Calculated properties

| Compound | Symmetry | System | Method | Remark | Result |
|---|---|---|---|---|---|
| orthorhombic Au3AgPd2Cr2 | Fmmm, #69 | - | DFT (PBEsol) | - | formation energy 0.0 eV per atom |
| rhombohedral Fe7W6 (10-11) surface | R-3m, #166 | 12.0 Å slab | DFT (PBEsol) | - | surface energy 3.8 J/m² |
| rhombohedral Al3B2As5 | R3m, #160 | neutral B vacancy (site 2 of 2), 70-atom simulation cell, with respect to the elemental phases | r²SCAN+SOC | doubtful: it includes the strain energy of another functional's geometry | formation energy 1.4 eV |
| monoclinic CuLiK4AsSb | Cm, #8 | - | DFT-LDA | doubtful: it includes the strain energy of another functional's geometry | energy of mixing from K4Cu2AsSb and K4Li2AsSb in the Amm2 structure -6.753 meV/atom |
| monoclinic CuBaSbSe3 (010) surface | P21/m, #11 | 8.2 Å slab | DFT-LDA | - | electron affinity 3.4 eV |
| trigonal CdPb2Se2Te | P-3m1, #164 | - | DFT (PBEsol) | - | elastic Debye temperature 181.1 K |
| tetragonal CdTe (101) surface | P42/mnm, #136 | 11.9 Å slab | r2SCAN meta-GGA | - | surface energy 0.3 J/m² |
| Sc2Zr2O7 | C2/m | (010) surface, 13.3 Å film | optB88-vdW | - | surface energy 1.2 J/m² |
| orthorhombic AuScO3 | Cmmm, #65 | neutral interstitial Li, 30-atom simulation cell, with respect to the elemental phases | MACE-MPA-0 (machine-learned potential) | - | formation energy -2.3 eV |
| monoclinic CuRbTe3 (001) surface | C2/c, #15 | 7.7 Å slab | vdW-DF3-opt2 | doubtful: it includes the strain energy of another functional's geometry | surface energy 0.3 J/m² |
| tetragonal Pt2YLa2 | P4/mbm, #127 | neutral interstitial O, 30-atom simulation cell, with respect to the elemental phases | MACE-MPA-0 (machine-learned potential) | - | formation energy -5.5 eV |
| orthorhombic Al3Ga2PAs4 | Imm2, #44 | - | HSE06 hybrid DFT | - | formation energy -0.6 eV per atom |
| Pt6Cu5Al | C2/m | - | r2SCAN meta-GGA | - | density of states within about 0.4 eV of the Fermi level 0.570 states/eV per atom |
| rhombohedral SnPdF6 | R-3, #148 | substitutional Pb impurity at the Sn site, 1 out of 4 | DFT (PBEsol) | - | density of states within about 0.4 eV of the Fermi level 0.365 states/eV per atom |
| cubic IrFeV6 | Pm-3, #200 | substitutional Al impurity at the Fe site, 1 out of 4 | r2SCAN meta-GGA | - | density of states within about 0.4 eV of the Fermi level 0.793 states/eV per atom |
| rock-salt SnAs | Fm-3m | (110) surface, 16.2 Å film | r²SCAN+rVV10 | - | work function 4.7 eV |
| trigonal VTaN (11-20) surface | P3m1, #156 | 6.0 Å slab | HSE06 hybrid DFT | - | theoretical band gap 0.0 eV |
| monoclinic LuLa3O6 | Cm, #8 | - | HSE06 hybrid DFT | - | mean distance from Lu to its 7 nearest neighbours 2.444 Å; mean distance from La to its 7 nearest neighbours 2.506 Å |
| tetragonal Ni2Ta3 | I4/mmm, #139 | neutral Ta vacancy (13-fold site), 25-atom host supercell | r²SCAN+SOC | - | density of states within about 0.4 eV of the Fermi level 0.834 states/eV per atom |
| VSnS4 | P21/c | - | DFT (PBEsol) | - | density of states within about 0.4 eV of the Fermi level 0.500 states/eV per atom; spin polarisation near the Fermi level 25.25 %; shear modulus (Hill average) 38.02 GPa; Young's modulus (Hill average) 93.94 GPa; largest spin moment on one atom 1.146 μB; Poisson's ratio (Hill average) 0.235 |
| triclinic IrSc2Lu4O12 | P1, #1 | - | DFT (PBEsol) | doubtful: the gap is so narrow that the bands may be inverted | mean electron effective mass 1.42 electron masses |
| La2AlSi | Amm2 | - | HSE06 hybrid DFT | - | density of states within about 0.2 eV of the Fermi level 0.730 states/eV per atom; mean Fermi velocity 3.176 10⁵ m/s |
| Sc3ZnGa2 | P4/mmm | - | DFT (PBEsol) | - | density of states within about 0.4 eV of the Fermi level 0.575 states/eV per atom |
| Cs2PtHgBr6 | I4/mmm | (100) surface, 15.6 Å film | r2SCAN meta-GGA | - | surface energy 0.2 J/m² |